First-principles data

1. Cu2O(111) (#224), 7.5 Å film: PBE γ_surf 0.8 J/m^2
2. SnGe5Si2 (P3m1): PBEsol density of states within about 0.4 eV of the Fermi energy 0.095 states/eV per atom